DFT results

When La in place of Hf paired with a vacancy of O at the 180° domain wall on (010) in polar orthorhombic (Pca21) Hf0.5Zr0.5O2 (with the tetragonal pattern kept and the polar layers in register, cations ordered in planes that alternate along c, charge +1, defect at (0, 0, 0) and (-0.25, -0.25, -0.25) of the non-polar parent's cell, 3-fold O site, one defect per 53 Å² of wall) is calculated with PBEsol on r2SCAN+rVV10 geometries (remark: not checked against measurements; the defect's form is only metastable; uncorrected for its images' field, which can attract the wall; the defect changes its form as the wall passes), the magnitude of the energy change of the defect from one domain to the other is 0.269 eV.

We ran LDA on r2SCAN+rVV10 geometries on a vacant O site at the 180° domain wall lying in the (100) plane of the polar o-phase (Pca2₁) of Hf0.5Zr0.5O2 (with the tetragonal pattern reversed and the polar layers in register, cations ordered in planes that alternate along c, charge +2, defect at (0.25, 0.25, 0.25) of the non-polar parent's cell, 4-fold O site, one defect per 51 Å² of wall) (remark: not checked against measurements; uncorrected for its images' field, which can attract the wall) and found that its magnitude of the energy change of the defect from one domain to the other is 0.106 eV.

When Gd in place of Hf paired with a vacancy of O at the 180° domain wall on (010) in polar orthorhombic (Pca21) HfO2 (with the tetragonal pattern kept and the polar layers in register, charge +1, defect at (0, 0, 0) and (0.25, -0.25, -0.25) of the non-polar parent's cell, 3-fold O site, one defect per 53 Å² of wall) is calculated with LDA on r2SCAN+rVV10 geometries (remark: not checked against measurements; the defect's form is only metastable; uncorrected for its images' field, which can attract the wall; the defect changes its form as the wall passes), the magnitude of the energy change of the defect from one domain to the other is 0.155 eV.

We ran LDA on r2SCAN+rVV10 geometries on Mg in place of Hf at the 180° domain wall on (010) in polar orthorhombic (Pca21) Hf0.5Zr0.5O2 (with the tetragonal pattern kept and the polar layers in register, cations ordered in planes that alternate along c, charge -2, defect at (0, 0, 0) of the non-polar parent's cell, one defect per 53 Å² of wall) (remark: not checked against measurements; uncorrected for its images' field, which can attract the wall) and found that its magnitude of the energy change of the defect from one domain to the other is 0.002 eV.